DFT results

DFT-PBE predicts that the (100) surface of ZrTi5N6 (space group C2/m) (19.5 Å film) has a DOS near E_F (about ±0.2 eV) of 0.458 states/eV per atom.